First-principles data

* (2×2)-O_hcp/Ru(0001) at θ_O = 0.25, F atom (bonded to S; one of 2 alike) of intact adsorbed SF4, 0.99 nm⁻² coverage: PBEsol ΔSCF on r2SCAN+rVV10 geometries (remark: not checked against measurements; at best metastable, as a reacted form is lower; a bond of the surface opens) E_B(F 1s) plus adsorbate-free surface work function, minus E_B of F bonded to S in gaseous SF4 (F–S 1.56 Å) -4.84 eV